DFT results

Compound & Method & Density of states within about 0.2 eV of the Fermi energy [states/eV per atom] & Fermi-surface average of vF [10⁵ m/s] \\
\hline
tetragonal LaC₂ & DFT-PBE & 0.303 & 8.366 \\